First-principles data

crystal, symmetry, case, expt., method, remark, result
KBiTe2, R-3m, -, -, DFT (PBE), -, density ρ 5.490 g/cm3; average nearest-neighbour interatomic distance 3.283 Å; lattice constant a 4.597 Å; lattice constant c 24.95 Å; mean bond length between the Te site and its 6 nearest neighbours 3.381 Å
BaAu4Sb2, R-3m, -, -, DFT (PBE), -, density ρ 10.91 g/cm3; average nearest-neighbour interatomic distance 2.887 Å; lattice constant a 4.789 Å; lattice constant c 26.87 Å; mean bond length between the Sb site and its 4 nearest neighbours 2.764 Å
La2FeScO6, P4/mmm, -, -, DFT (PBEsol), -, density ρ 6.594 g/cm3; average nearest-neighbour interatomic distance 2.076 Å; lattice constant a 3.929 Å; lattice constant c 7.743 Å; mean bond length between the Sc site and its 6 nearest neighbours 1.987 Å
monoclinic ordered In₀.₂₅Al₀.₇₅N, "Pm, #6", -, -, DFT (PBE), -, density ρ 4.402 g/cm3; average nearest-neighbour interatomic distance 1.927 Å; lattice constant a 5.234 Å; lattice parameter b 3.222 Å; lattice constant c 5.632 Å; conventional unit cell angle β 90.30 deg
monoclinic ordered GeS₀.₂₅Se₁.₇₅, "Pm, #6", -, -, r2SCAN+D3(BJ), -, density ρ 5.392 g/cm3; average nearest-neighbour interatomic distance 2.518 Å; lattice constant a 6.183 Å; lattice parameter b 3.571 Å; lattice constant c 12.21 Å; conventional unit cell angle β 90.07 deg
hexagonal ordered Ta₀.₂₅Nb₀.₇₅S₂, "P6̄m2, #187", -, -, PBE+D3(BJ), -, density ρ 5.277 g/cm3; average nearest-neighbour interatomic distance 2.466 Å; lattice constant a 3.302 Å; lattice constant c 23.87 Å; mean bond length between the Nb site and its 6 nearest neighbours 2.465 Å
orthorhombic AuCuHg₂Si₂, "F222, #22", -, -, DFT (PBEsol), -, density ρ 11.33 g/cm3; average nearest-neighbour interatomic distance 2.677 Å; lattice constant a 5.301 Å; lattice parameter b 8.329 Å; lattice constant c 9.529 Å; mean bond length between the Hg site and its 13 nearest neighbours 3.022 Å
hexagonal dicobalt silicide, "P6₃/mmc, #194", -, "Co2Si (α (orthorhombic), Pnma): density 7.42 g/cm³", DFT (PBEsol), -, density ρ 7.862 g/cm3; average nearest-neighbour interatomic distance 2.283 Å; lattice constant a 3.843 Å; lattice constant c 4.821 Å; mean radius of the first coordination shell around the cobalt site 2.470 Å
PbSiC2, R3m, -, -, DFT (PBEsol), -, density ρ 7.710 g/cm3; average nearest-neighbour interatomic distance 1.970 Å; lattice constant a 3.388 Å; lattice constant c 16.86 Å; mean bond length between the Pb site and its 4 nearest neighbours 2.203 Å
cubic CsTlF₃, "Fm3̄m, #225", -2% (001) biaxial strain, -, DFT (LDA), -, density ρ 6.651 g/cm3; average nearest-neighbour interatomic distance 2.393 Å; shortest Cs nearest-neighbour distance 3.236 Å; maximum first-shell bond length around cesium 3.286 Å; lattice strain Δd/d0 of the (001) planes 1.110 %
trigonal CrZrHfN₃, "P3m1, #156", -, -, DFT (PBEsol), -, density ρ 9.587 g/cm3; average nearest-neighbour interatomic distance 2.159 Å; lattice constant a 3.147 Å; lattice constant c 7.347 Å; mean bond length between the Zr site and its 6 nearest neighbours 2.264 Å
D03 Mn₃Ga, -, -0.5% (001) biaxial strain, "unstrained Mn3Ga (tetragonal, I4/mmm): density 7184 kg/m³ (300 K, from X-ray cell)", DFT (PBE), not the ground state, density ρ 8.197 g/cm3; average nearest-neighbour interatomic distance 2.490 Å; shortest Mn nearest-neighbour distance 2.490 Å; maximum first-shell bond length around manganese 2.490 Å; lattice strain Δd/d0 of the (001) planes 0.872 %
hexagonal indium(II) telluride, "P6̄m2, #187", -, "InTe (tetragonal, I4/mcm): density 6.29 g/cm³", PBE+D3(BJ), -, density ρ 5.720 g/cm3; average nearest-neighbour interatomic distance 2.825 Å; lattice constant a 4.323 Å; lattice constant c 17.39 Å; minimum distance from In to any other atom 2.788 Å
orthorhombic ordered WSe₁.₅Te₀.₅, "Imm2, #44", "Imm2 ordering, 29% unlike pairs", -, rVV10, -, density ρ 8.913 g/cm3; average nearest-neighbour interatomic distance 2.606 Å; lattice constant a 3.413 Å; lattice parameter b 27.09 Å; lattice constant c 5.901 Å
SrPbZrNbO6, I-4, -, -, DFT (PBEsol), -, density ρ 7.106 g/cm3; average nearest-neighbour interatomic distance 2.147 Å; lattice constant a 5.713 Å; lattice constant c 8.234 Å; mean bond length between the Nb site and its 6 nearest neighbours 2.015 Å
4H-carborundum, "P6₃mc, #186", initialized in the P63mc phase, "density 3.2 g/cm³ (4-layer polytype, ceramic, sintered, mixed 4H/6H, powder with 1.69 wt% O), a = 3.08 Å (4H, may contain about 1 at% Al, X-ray diffraction)", DFT (PBE), -, density ρ 3.157 g/cm3; average nearest-neighbour interatomic distance 1.897 Å; lattice constant a 3.099 Å; lattice constant c 10.14 Å; minimum distance from Si to any other atom 1.896 Å
trigonal Bi₂S₂Se, "P3̄m1, #164", -, -, PBE+D3(BJ), -, density ρ 5.609 g/cm3; average nearest-neighbour interatomic distance 2.692 Å; lattice constant a 4.412 Å; lattice constant c 9.852 Å; mean bond length between the Bi site and its 4 nearest neighbours 2.729 Å
rhombohedral Fe₂CoPd, "R3m, #160", -, -, DFT (PBE), -, density ρ 8.984 g/cm3; average nearest-neighbour interatomic distance 2.506 Å; lattice constant a 2.683 Å; lattice constant c 24.65 Å; mean bond length between the Pd site and its 12 nearest neighbours 2.677 Å
tetragonal lanthanum oxide chloride, "P4/nmm, #129", -, "density 5.41 g/cm³ (PbFCl type, X-ray density from lattice constants, X-ray diffraction), a = 4.12, c = 6.882 Å (298 K, X-ray powder diffraction)", DFT (PBEsol), -, density ρ 5.578 g/cm3; average nearest-neighbour interatomic distance 2.612 Å; lattice constant a 4.071 Å; lattice constant c 6.839 Å; mean bond length between the La site and its 4 nearest neighbours 2.366 Å
tetragonal tantalum heminitride, "I4₁/amd, #141", -, Ta2N (phase not stated): density 15.42 g/cm³ (300 K), DFT (LDA), -, density ρ 16.27 g/cm3; average nearest-neighbour interatomic distance 2.135 Å; lattice constant a 4.354 Å; lattice constant c 8.093 Å; mean bond length between the Ta site and its 3 nearest neighbours 2.165 Å
tetragonal MoRu, "P4/mmm, #123", -, -, DFT (PBE), -, density ρ 11.05 g/cm3; average nearest-neighbour interatomic distance 2.747 Å; lattice constant a 2.774 Å; lattice constant c 3.847 Å; mean bond length between the Mo site and its 14 nearest neighbours 2.912 Å
tetragonal Ta₃As₅, "P4/mmm, #123", -, -, DFT (r2SCAN), -, density ρ 11.19 g/cm3; average nearest-neighbour interatomic distance 2.776 Å; lattice constant a 4.603 Å; lattice constant c 6.426 Å; mean bond length between the As site and its 12 nearest neighbours 2.947 Å
Pb2Cd2SeTe3, Pmmm, -, -, DFT (r2SCAN), -, density ρ 7.573 g/cm3; average nearest-neighbour interatomic distance 3.061 Å; lattice constant a 4.373 Å; lattice parameter b 6.296 Å; lattice constant c 8.770 Å; mean bond length between the Cd site and its 6 nearest neighbours 3.114 Å
AuGaSeTe, P-6m2, -, -, PBE+D3(BJ), -, density ρ 7.071 g/cm3; average nearest-neighbour interatomic distance 2.562 Å; lattice constant a 4.057 Å; lattice constant c 15.59 Å; mean bond length between the Au site and its 4 nearest neighbours 2.643 Å